Simulation summary

Within r²SCAN, the Li_Al–Hᵢ center in aluminium nitride (charge +1, Cs symmetry, atom: the defect's Li, with 1 H, 4 N and 3 Al as neighbours) (remark: the ground state's spin is unsure) is found to have an on-site force constant (stiffest axis, with all other atoms held) of 6.93 eV/Å², an on-site force constant (middle axis, with all other atoms held) of 5.79 eV/Å² and an on-site force constant (softest axis, with all other atoms held) of 4.37 eV/Å².

Al on Si's site next to Al on Si's site in HfSiO4 [I41/amd] (charge 0, C1 symmetry, atom: the defect's O, with 1 O, 1 Al and 2 Hf as neighbours) was studied in r²SCAN, where its on-site force constant (stiffest axis, with all other atoms held) equals 24.4 eV/Å², its on-site force constant (middle axis, with all other atoms held) equals 21.6 eV/Å² and its on-site force constant (softest axis, with all other atoms held) equals 6.74 eV/Å².

Within r²SCAN, B on Si's site next to B on Si's site in 4H-SiC [P63mc] (4H polytype, charge -1, C1 symmetry, atom: the defect's B with the longer distance to its nearest C, with 4 C as neighbours) is found to have an on-site force constant (stiffest axis, with all other atoms held) of 19.2 eV/Å², an on-site force constant (middle axis, with all other atoms held) of 15.5 eV/Å² and an on-site force constant (softest axis, with all other atoms held) of 11.7 eV/Å².

The Si_La–V_La center in hexagonal lanthanum sesquioxide [P3̄m1, trigonal] (charge -2, C1 but nearly Cs symmetry, atom: the defect's Si, with 4 O as neighbours) was studied in r²SCAN, where its on-site force constant (stiffest axis, with all other atoms held) equals 44.6 eV/Å², its on-site force constant (middle axis, with all other atoms held) equals 39.2 eV/Å² and its on-site force constant (softest axis, with all other atoms held) equals 35.3 eV/Å².

The Sc_Hf–Hᵢ center in hafnium(IV) oxide [Pca2₁, orthorhombic] (charge -2, C1 symmetry, atom: the defect's H, with 2 Hf and 5 O as neighbours) was studied in r²SCAN, where its on-site force constant (stiffest axis, with all other atoms held) equals 8.95 eV/Å², its on-site force constant (middle axis, with all other atoms held) equals 6.77 eV/Å², its on-site force constant (softest axis, with all other atoms held) equals 4.19 eV/Å² and its harmonic zero-point energy with H less that with D equals 71 meV.

The C_P–V_P center in indium monophosphide (charge +2, Cs symmetry, atom: the defect's C, with 4 In as neighbours) was studied in r²SCAN, where its on-site force constant (stiffest axis, with all other atoms held) equals 14.2 eV/Å², its on-site force constant (middle axis, with all other atoms held) equals 12.2 eV/Å² and its on-site force constant (softest axis, with all other atoms held) equals 9.35 eV/Å².